α-cristobalite SiO2(101) with 4.9 single silanols per nm², C atom (bonded to H, 2 C and La; one of 15 alike) of intact adsorbed LaCp3, coverage 0.61 per nm²; PBEsol ΔSCF on r²SCAN+rVV10 geometries (remark: its lab check passed, but had no case like this; less sure, as electrons probably drifted into a level that the hole pulls down); C 1s binding energy (referenced to the vacuum level of the adsorbate-free surface, calibrated to one measured line) 289.20 eV